Calculated properties

| Crystal | Symmetry | System | Method | Remark | Result | measured |
|---|---|---|---|---|---|---|
| W₂V₂S₅Te₃ | Pm, #6 | S_W× (3-fold site), pure-element reservoirs, 24-atom supercell | HSE06+D3(BJ) | doubtful: it includes the strain energy of another functional's geometry | formation energy 2.57 eV | - |
| Si | P2221 | - | DFT (r2SCAN) | - | calculated widest DOS gap near the Fermi level EF 1.044 eV; calculated energy gap between occupied and unoccupied states 1.044 eV | Si (α): band gap 1.1 eV |
| MgHf₄S₈ | C2/m, #12 | Mg_Hf× (site 1 of 2), 26 atoms/cell | DFT (PBEsol) | - | N(E) within ~0.4 eV of EF 0.262 states/eV per atom | - |
| Sc₃Ti₃FeBi₂ | P6̄2m, #189 | - | WC | doubtful | volume per atom 20.1 A^3/atom | - |
| Ca₈Rh | Fm3̄m, #225 | - | PET-OMat-S (machine-learned potential) | - | volume per atom 38.5 A^3/atom | - |
| delta-AuSn | P6₃/mmc, #194 | - | HISS | - | N(E) within ~0.4 eV of EF 0.255 states/eV per atom | - |
| Fe5Pt4Ni | Pmmm | (110) surface, 6.5 Å film | DFT (r2SCAN) | - | calculated VBM–CBM gap 0.00 eV | - |
| La₅Ru₃Ga₂ | I2₁3, #199 | - | DFT (r2SCAN) | - | lattice constant a 9.898 angstrom | - |
| LuF3 | Pm-3m | Ca substituting for Lu, 1 in 8 | DFT (r2SCAN) | - | calculated widest DOS gap near the Fermi level EF 7.147 eV; calculated energy gap between occupied and unoccupied states 0.000 eV | - |
| Cs₄RhO₄ | I4/m, #87 | (100) surface, slab thickness = 17.2 Å | SCAN+rVV10 | not the ground state | calculated VBM–CBM gap 0.95 eV | - |
| Ta2PdAl3 | P63/mmc | - | PET-OMAD-S (machine-learned potential) | without LO-TO splitting | ω_max(Γ) 520 cm-1 | - |
| Hf₆CuTe₂ | P6̄2m, #189 | - | r2SCAN+SOC | - | N(E) within ~0.4 eV of EF 0.525 states/eV per atom | - |
| Sn₂Se₃ | R3̄m, #166 | - | rVV10 | - | ΔHf -0.37 eV/atom | - |
| RbPdF6 | R-3m | (11-20) surface, 3.9 Å film | HSE03 | doubtful: it includes the strain energy of another functional's geometry | surface energy 0.06 J/m² | - |
| HfFe₂Al | P4/mmm, #123 | Zr_Hf, Zr doping level: 25% | DFT (r2SCAN) | doubtful: the run may have ended in a false, metastable or unconverged electronic or spin state | N(E) within ~0.4 eV of EF 0.681 states/eV per atom; spin polarization near the Fermi level -64.24 %; total spin moment ms of the cell 3.69 μ_B; maximum atom-resolved spin moment 0.626 μ_B | - |
| VSnS₂Se₂ | P3̄m1, #164 | Cr_V, on 1 of 4 sublattice sites | DFT (r2SCAN) | doubtful: it includes the strain energy of another functional's geometry | energy of substitution 0.54 eV | - |
| Ta₃Mo | P2₁/m, #11 | (001) surface, slab thickness = 11.0 Å | DFT (r2SCAN) | - | surface energy 2.96 J/m² | - |
| Tl₃Cd₂I₇ | Pbam, #55 | (010) surface, slab thickness = 14.7 Å | DFT (r2SCAN) | - | valence band maximum below the vacuum level 6.01 eV | - |
| Ta2WMo | F-43m | Nb substituting for Mo, 1 in 8 | hybrid DFT (HSE06) | - | N(E) within ~0.4 eV of EF 0.652 states/eV per atom | - |
| Sr5CaNi3Si9 | Amm2 | - | SevenNet-l3i5 (machine-learned potential) | - | ΔHf -0.48 eV/atom | - |
| Hf₄Ni₇PdSn₄ | P4̄3m, #215 | - | hybrid DFT (HSE06) | - | ΔHf -0.60 eV/atom | - |
| Mg3Ni2O6 | I4/mmm | - | BEEF-vdW | - | net spin moment 0.16 μ_B/atom | - |
| Hf₂CrIr | P4/mmm, #123 | - | DFT (LDA) | - | N(E) within ~0.4 eV of EF 0.861 states/eV per atom; spin polarization near the Fermi level -29.31 %; maximum atom-resolved spin moment 1.050 μ_B | - |
| Lu₂Au₂In | P4/mbm, #127 | (100) surface, slab thickness = 7.7 Å | rMS-RPBEl | - | calculated VBM–CBM gap 0.00 eV | - |